Simulation summary

Σ29 (520)[001] symmetric tilt grain boundary in fcc Ir | DFT (r2SCAN) | smallest distance between two Ir atoms: 2.37 angstrom